Calculated properties

Within r2SCAN+U, SrLa15Ni8O24F16 (space group P1) is found to have a density of 6.46 g/cm³ and an energy above competing phases of 114 meV/atom.
Mn2Ti3SnO12 (space group P-421m) was studied in r2SCAN, where its magnetic moment equals 0.00 μB per atom.
KNaCu2Se2 (space group P-3m1) was studied in HSE06, where its calculated least direct gap equals 1.23 eV, its calculated band gap with spin-orbit coupling equals 1.18 eV, its density equals 4.30 g/cm³ and its energy above competing phases equals 0 meV/atom.
Within r2SCAN, PtHf7V8W4O48 (space group P1) is found to have a volume of 17.2 Å³ per atom.
Within r2SCAN, Li2OsSi (space group I4/mmm) is found to have a formation energy of -0.18 eV per atom.
The (011) surface of HfZrO4 (space group P212121, orthorhombic) was studied in r2SCAN, where its surface energy equals 1.45 J/m².
Within r2SCAN+U, ZnNi12O6(OH)10F4 (space group C2/m, monoclinic) is found to have a shear modulus of 48 GPa and a Young's modulus of 124 GPa.
Within r2SCAN, the (001) surface of YScS3 (space group Cmcm, orthorhombic) is found to have a surface energy of 0.69 J/m².
Within r2SCAN+U+rVV10, with faces that a learned potential relaxed and DFT didn't, K2WMo2O10 (space group P212121, orthorhombic) is found to have a formation energy of a 5 nm particle, from slabs that a learned potential relaxed and DFT didn't of -2.076 eV per atom.
The (112) surface of LuScTi4Ni8Pd10 (space group P4mm) (no spin) was studied in r2SCAN, where its surface energy equals 2.12 J/m².
In the lab, Cs2O (R-3m) shows a density of 4.65 g/cm³. Cs2O (space group P-3m1, trigonal) was studied in optB86b-vdW, where its density equals 4.75 g/cm³ and its energy above competing phases equals -149 meV/atom.
CaCu2O4 (space group I41/a, tetragonal) was studied in HSE06, where its magnetic moment equals 0.00 μB per atom.
The (20-1) surface of Ge3SiO8 (space group C2/m, monoclinic) was studied in r2SCAN, where its surface energy equals 1.18 J/m².
Within G0W0 with the Bethe-Salpeter equation (from r2SCAN), Ca3Cd2O5 (space group C2/m, monoclinic) (remark: estimated for the indirect exciton, with the direct one at 3.75 eV) is found to have a calculated optical gap by G0W0 and the Bethe-Salpeter equation of 3.21 eV.
Within r2SCAN, Pb2Al3O6 (space group C2/c, monoclinic) is found to have a volume of 13.6 Å³ per atom.
Y2ON (space group I41/amd, tetragonal) was studied in r2SCAN+rVV10, where its density equals 6.13 g/cm³, its energy above competing phases equals 24 meV/atom, its cohesive energy equals 6.74 eV/atom and its states at Fermi level equals 0.23 per eV per atom.
Within HSE06, Y2TeO6 (space group P42/mnm, tetragonal) is found to have a calculated band gap of 4.82 eV.
Within r2SCAN, Bi3SnTa3WO16 (space group P-1, triclinic) is found to have a density of 8.63 g/cm³, an energy above competing phases of 11 meV/atom and a cohesive energy of 5.97 eV/atom.
Measurements on NaBiO3 (R-3) find a band gap of 2.6 eV. Within HSE06, ilmenite NaBiO3 (space group R-3, rhombohedral) is found to have a calculated band gap of 2.67 eV.
Within r2SCAN, the (11-22) surface of AlB2-type YB2 (space group P6/mmm, hexagonal) is found to have a work function of 3.02 eV.
Ru2TiAl (space group Pmma, orthorhombic) was studied in r2SCAN, where its bulk modulus equals 225 GPa.
Ni5O8 (space group R-3m, rhombohedral) was studied in r2SCAN+U, where its bulk modulus equals 131 GPa.
BaMg2Si2 (space group I4/mmm, tetragonal) was studied in r2SCAN, where its bulk modulus equals 53 GPa.
Mg2As2O7 (space group P21/c, monoclinic) was studied in an optimally tuned hybrid (PBE-based), where its tuned share of exact exchange at short range equals 32.1 % and its spread of the Wannier function that it's tuned on equals 0.85 Å².